Simulation summary

According to r2SCAN on HSE06 geometries, a B monovacancy (VB) in c-boron nitride (charge -1, spin 1, about Cs symmetry, nucleus: B with 4 N at 1.51 to 1.60 Å, 3.04 Å from the atom with the most spin, mean of 2 alike) has a C<sub>Q</sub>(¹¹B) of -0.81 MHz and an integrated spin magnetization in the atom's Voronoi volume of -0.001 electrons.